| formula | system | theory | remark | energetically favored charge state with the Fermi level at the top of the valence band of amorphous In<sub>2</sub>O<sub>3</sub> [e] | equilibrium charge state at E<sub>F</sub> = E<sub>C</sub> in a-In<sub>2</sub>O<sub>3</sub> [e] |
|---|---|---|---|---|---|
| O vacancy with extra NH, near the a-HfO<sub>2</sub>/a-In<sub>2</sub>O<sub>3</sub> interface | at a depth of 1.0 Å in amorphous HfO<sub>2</sub> from interface 1 | HISS | one site in one model; shallow levels aren't counted; the passivant doesn't stay bonded at the defect; its depth differs with its charge | 4 | 0.00 |